DFT results

r2SCAN meta-GGA run on (0 1 1) BaAs2 surface (space group #7) (remark: may be polar) finished: specific surface energy = 0.52 J m⁻²
r2SCAN meta-GGA run on (1 1 0) CuAu-I-type MnPt surface finished: specific surface energy = 2.09 J m⁻²
r2SCAN+U run on Mn(NO3)2 (space group Pa-3) finished: formation energy from the elements = -0.80 eV atom⁻¹ [experiment: Mn(NO3)2 (phase not stated): formation enthalpy = -134.9 kcal/mol (298 K)]
r2SCAN+U run on heterosite FePO4 finished: formation energy from the elements = -2.19 eV atom⁻¹ [experiment: formation enthalpy = -299.6 kcal/mol (heterosite)]
r2SCAN+rVV10 run on AgMgGaSe3 (space group #20) finished: volume = 24.9 Å^3/atom
r2SCAN meta-GGA run on SrLaMgTaO6 (space group #7) finished: magnetization M = 0.00 μB per atom
r2SCAN meta-GGA run on LaTi2Pd2 (space group C2/m), (40-1) surface finished: work function = 3.35 eV
r2SCAN+DMFT at 600 K with a fixed double counting run on Mn3AlC (space group #221) finished: smaller of the magnetic-ion shares of the valence and conduction band edge states in DMFT, taken as 0 when no gap exists or a wide band sets it = 0.00 %, mean persistent Mn moment (DMFT) = 1.64 μB
diffusion Monte Carlo on cohesion (with LDA's fixed nodes) run on Na2BeSe2 (space group #72) finished: atomisation energy per atom calculated with diffusion QMC = 3.33 eV atom⁻¹
r2SCAN meta-GGA run on CeCoSi3 (space group #107) finished: volume = 16.0 Å^3/atom
r2SCAN+rVV10 run on InGeSe (space group #166) finished: B0 = 35 GPa
HSE06 hybrid DFT run on KLiTe (space group #129) finished: computed minimum direct energy gap = 3.28 eV
r2SCAN meta-GGA run on MgAl2SnN4 (space group I-42m), (102) surface finished: valence band maximum below the vacuum level = 4.91 eV
HSE06 hybrid DFT run on Cd2MnTe3 (space group P3m1) finished: computed minimum direct energy gap = 1.94 eV
HSE06 hybrid DFT run on GdAgTe2 (space group #113) finished: computed bandgap = 1.55 eV
r2SCAN meta-GGA run on LiAsO3 (space group #161) finished: G-modulus = 145 GPa, elastic modulus (E) = 342 GPa